crystal, space group, theory, volume [Å³/atom]
Cl5PbY, No. 9, r2SCAN+rVV10, 25